Compound  System  Functional  Remark  Segregation energy at the most stable site, relative to an interstitial site in bulk W (negative = favorable segregation) [eV]
H solute at the Σ9(114)[1-10] STGB in bcc W  one solute atom per 0.85 nm²  RPBE  the same calculation in r2SCAN missed its lab check  -1.02